Compound; Symmetry; Case; Theory; Result
WMoTe4; P-6m2; -; GW (G₀W₀@PBE); computed min. direct gap 1.290 eV
CaZnCl₄; -; two-dimensional (2D) nanosheet, +3% equibiaxial in-plane strain; PET-OMat-S (machine-learned potential); "strain-induced change in total energy 8.958 meV per atom; average in-plane stress (tensile positive) 1.052 N/m"